First-principles data

compound	space group	system	method	binding energy Eb for Fermi energy at mid-gap (isolated defects minus complex) [eV]	binding energy Eb for Fermi energy at the conduction band edge (isolated defects minus complex) [eV]
monoclinic hafnia	P21/c, monoclinic	complex formed by interstitial hydrogen and barium incorporated on the hafnium sublattice (H_{i}–Ba_{Hf})	hybrid DFT (HSE06)	0.82	0.23